Formula & Case & Theory & EA [eV] \\
\hline
SnS$_2$ & sheet, uniaxial Δa/a$_0$ = -0.8%, with a the shortest lattice vector & DFT (PBEsol) & 5.22 \\